r²SCAN gives DyBi2O4Br (space group P4/mmm) an enthalpy of formation of -2.18 eV/atom.
r²SCAN predicts that Ta5Ge3 (space group I4/mcm) has a √⟨v_F²⟩ of 3.11 10⁵ m/s.
RPBE against the same mixture gives PaSi3 (space group Pm-3m) (compare: mixture) a RPBE reaction energy for formation from the competing phases of -9 meV/atom.
DD-r2SCANH with spin-orbit coupling predicts that AgScSe2 (space group P-3m1) has a difference between the lowest direct and fundamental band gaps (E_dir − Eg) in DD-r2SCANH of 0.70 eV.
r²SCAN gives HfMoGe (space group P-62m) an enthalpy of formation of -0.51 eV/atom.
DD-r2SCANH with spin-orbit coupling gives Cs2AgPbCl5 (space group Ima2) a difference between the lowest direct and fundamental band gaps (E_dir − Eg) in DD-r2SCANH of 0.00 eV.
r2SCAN+D4 gives BiRhS (space group Pca2_1) an electron effective mass for density of states calculations of 1.288 mₑ, an electron effective mass in the lightest direction of 0.405 mₑ, a heaviest principal electron mass of 0.653 mₑ, a splitting between the lowest and next conduction bands at the conduction band minimum of 0.11 eV, a m*_DOS,h of 1.402 mₑ and a hole effective mass in the lightest direction of 0.34 mₑ.
r2SCAN+rVV10 gives Rb3GeS3 (space group C2/m) a V/N of 34.3 Å³ per atom.